Simulation summary

Q: What does DD-r2SCAN give for Si on Hf's site next to a vacancy of O in HfZrO4 (space group Pc) (on the O site with 2 Hf + 1 Zr neighbours at a mean 2.11 Å, net spin 0 μB at charge 0 and 1 μB at charge -1, in a metastable form at charge -1) (remark: it has rearranged away from the named sites; such barriers missed their lab check, and real ones can be far lower)?
A: The classical capture barrier from the configuration-coordinate curves (electron capture at charge 0) is 0.00 eV and the Marcus capture barrier (electron capture at charge 0) is 0.00 eV.

Q: What does DD-r2SCAN give for W_In-O_i in monoclinic InGaZnO4 (space group P2/m, #10) (cation-ordered model, 6-fold O-coordinated In site, mean neighbour distance 2.19 Å, spin moment 1 μB at charge +2 and 0 μB at charge +1, higher-energy local minimum at charge +2) (remark: one charge is never the lowest (negative U); the carrier changes its orbital on the way; from an extrapolated curve; such barriers missed their lab check, and real ones can be far lower)?
A: The classical capture barrier from the configuration-coordinate curves (hole capture at charge +1) is 0.03 eV.